Computed values

1. RbPbInCl6 [P-31c]: r2SCAN+rVV10 electron density of states mass 2.0 m_e, effective density of conduction states at 300 K 7.4e+19 per cm³, distance to the next conduction band 0.00 eV, hole mass 18 m_e, hole density of states mass 20 m_e, effective density of valence states at 300 K 2.2e+21 per cm³
2. CrAl2 [Pnma]: r2SCAN meta-GGA mean spins with what they induce (Cr) 2.95 μB
3. KNa3TiO4 [P-1]: r2SCAN meta-GGA electrons per atom (filled shells, K 3p) 6.0, band centre from the valence band top (filled shells, K 3p) -12.34 eV, electrons per atom (filled shells, Ti 3d) 2.2, band centre from the valence band top (filled shells, Ti 3d) -1.75 eV, electrons per atom (filled shells, O 2p) 5.1, band centre from the valence band top (filled shells, O 2p) -1.07 eV
4. Ca3Au8Si3 [C2/m]: r2SCAN meta-GGA states at Fermi level with spin-orbit coupling 0.36 per eV per atom
5. Li2Ba3TaO6 [P-3m1]: r2SCAN meta-GGA states at the Fermi level 0.13 per eV per atom
6. InUBr6 [C2/m]: r2SCAN+rVV10 hole mass (at 3° from [101]) 0.73 m_e, hole mass (at 7° from [10−1]) 1.8 m_e, hole mass (along b) 23 m_e
7. Na3ScF7 [Cm]: r2SCAN meta-GGA mean Bader basin volume (Na) 8.2 Å³, mean Bader basin volume (Sc) 8.1 Å³, mean Bader basin volume (F) 15.4 Å³
8. YMgZn3 [Cmcm]: r2SCAN meta-GGA states at the Fermi level 0.46 per eV per atom